| Compound | Symmetry | System | Method | Unit-cell parameter a [Å] | c [Å] | ρ [g/cc] | Mean NN distance [Å] | Minimum first-shell distance around O [Å] | Maximum first-shell bond length around oxygen [Å] |
|---|---|---|---|---|---|---|---|---|---|
| rhombohedral ordered Ga0.5Al1.5O3 | R-3, rhombohedral | +1.5% uniaxial strain along [0001] | DFT (PBEsol) | 4.838 | 14.12 | 4.295 | 1.870 | 1.846 | 2.015 |